DFT results

[DD-PBE0 on HSE06 geometries] wurtzite gallium nitride [No. 186], arsenic-for-nitrogen substitution, charge +1, spin 1/2, about C1 symmetry, nucleus: Ga with 3 N at 1.92 to 1.93 Å and 1 As at 2.28 Å, 2.28 Å from the atom with the most spin: ⁶⁹Ga quadrupole coupling constant = 15.5 MHz, site spin magnetisation (Voronoi-cell integration) = 0.005 electrons
[DD-PBE0 on HSE06 geometries] InGaZnO4 (IGZO) [No. 10], tin–vacancy defect pair (Sn_In–V_Zn), Ga and Zn ordered in rows, charge 0, spin 1/2, on the In site with 6 O at a mean 2.19 Å, about C1 symmetry, nucleus: Ga with 4 O at 1.82 to 1.89 Å, 2.41 Å from the atom with the most spin (remark: this charge is never the stable one): ⁶⁹Ga quadrupole coupling constant = -19.5 MHz, site spin magnetisation (Voronoi-cell integration) = -0.005 electrons